AsNS₂F₆ [C2/m], at 1.5 GPa | HSE06+D3(BJ) | calculated bandgap 3.3 eV
ZnMgO₂ [R3m], +1% biaxial strain in the (0001) plane | GLLB-SC (remark: doubtful) | reciprocal of the direction-averaged inverse hole effective mass 0.914 m_0
CaSb2SnO6 [R3], +1.5% shear strain between [1-100] and [0001] | r²SCANh | calculated bandgap 4.3 eV
Mn₅Si [R32] | SevenNet-0 (machine-learned potential) | formation energy from the elements -0.2 eV/atom